Calculated properties

GFN1-xTB (tight binding) gives GeSi2N4 (space group Pm) (-1.5% biaxial strain in the (010) plane) a calculated band gap of 4.3 eV. DFT (LDA) gives trigonal W2Se3Te (space group P-3m1) (P-3m1 ordering, 24% unlike pairs) (remark: doubtful: it includes the strain energy of another functional's geometry) an energy relative to the P3m1 order with 6% unlike pairs of 0.949 meV/atom. r2SCAN+rVV10 predicts that hexagonal boron arsenide (space group P6_3/mmc) (uniaxial strain ∥ [11-20]: +4.5%) has an energy relative to the unstrained cell of 35.47 meV/atom and a uniaxial stress, positive in tension of 13.36 GPa. DFT (LDA) predicts that trigonal Al3GaN4 (space group P3m1) has a volume of 10 Å³ per atom. GFN1-xTB (tight binding) gives Ge3Sn (space group P-4m2) (-1% biaxial strain in the (100) plane) a volume of 26 Å³ per atom. DFT-PBE gives hexagonal Ni6MnGe6 (space group P6/mmm) a formation energy of -0.2 eV per atom. DFT-PBE gives trigonal zirconium silicate (space group P321) (at the lattice parameters of GeSiO4) a mean electron effective mass of 0.61 electron masses. DFT (r2SCAN) predicts that trigonal Mo3Ti3C2N4 (space group P-3m1) has a lattice constant a of 2.937 Å, a lattice constant c of 16.32 Å, a density of 6.968 g/cm³, a mean distance to the nearest neighbour of 2.161 Å, a shortest distance from N to its first shell of neighbours of 2.165 Å and a longest distance from N to its first shell of neighbours of 2.205 Å.